Q: What does rigid-ion Morse (force field) give for ZnSiO3 (space group Imm2) (started as Cm)?
A: The E − E(Imm2) is 0.00 meV/atom.

Task: estimate the DFT (PBEsol) result for FeCo2Pt (space group P-6m2).
Answer: ρ$_{calc}$ 12.67 g/cm³, avg. NN distance r$_{NN}$ 2.480 Å, unit cell dimension a 2.618 Å, lattice constant c 8.142 Å and average of the 12 shortest interatomic distances from the Pt site 2.628 Å

Task: estimate the PBE+U result for Tl$_{2}$CrO$_{2}$F (space group P$\bar{3}$m1).
Answer: net magnetic moment μ 0.5 μB/atom

Task: estimate the DFT (PBE) result for Ni.
Answer: avg. Fermi velocity v$_{F}$ 2.794 10⁵ m/s, degree of spin polarisation around E$_{F}$ -79.91 %, polycrystalline shear modulus in the Voigt-Reuss-Hill approximation 94.30 GPa, elastic stiffness constant C$_{44}$ 129.1 GPa, maximum local spin moment 0.669 μB and polycrystalline shear wave velocity 3.248 km s⁻¹
As measured, it has a shear modulus of 80 GPa, a C44 of 123.5 GPa (single crystal, 298 K), an ordered moment of 0.6 μB (fcc, for Ni, 0 K, neutron diffraction) and a transverse speed of sound of 3000 m/s, or 3 km/s (298 K).